Calculated properties

formula, system, theory, remark, result
"freestanding Hf₀.₅Zr₀.₅O₂ membrane with (111) faces and 5 cation layers, derived from the polar oIII polymorph (Pca2_1)", "P ∥ c, alternating Hf/Zr planes, unpassivated", LDA on r2SCAN+rVV10 geometries, not checked against measurements; includes the effect of the field from its faces' net charge, "surface excess energy per unit area relative to the parent crystal, averaged over both sides 1.590 J/m^2; E − E(bulk monoclinic P21/c) 493.8 meV per cation"
"freestanding HfO₂ membrane with (011) faces and 8 cation layers, derived from the polar oIII polymorph (Pca2_1)", "c-axis polarization, NH-for-O substitution on both sides of the slab (3 per side, cell area 37 Å²)", LDA on r2SCAN+rVV10 geometries, not checked against measurements; includes the effect of the field from its faces' net charge, "area-normalized excess energy ΔE/2A (average of both faces, relative to the crystal and free NH₃ and H₂O at 0 K) 3.145 J/m^2; energy above the monoclinic bulk (space group P21/c), with NH₃ and H₂O referenced to the free molecules at 0 K 959.7 meV per cation"
"freestanding ZrO₂ membrane with (001) faces and 6 cation layers, derived from the polar oIII polymorph (Pca2_1)", "polar direction [001], HF taken up on top and bottom (2 each per 27 Å² cell), faces identified by the polarization of the freshly cut slab", r2SCAN on r2SCAN+rVV10 geometries, "not checked against measurements; the film left that phase as it relaxed, and what it became depends on the search", "surface excess energy per unit area relative to the parent crystal and gaseous HF at 0 K, averaged over both sides -1.130 J/m^2; relative energy (references: bulk monoclinic P21/c and free HF, 0 K) -263.9 meV per cation"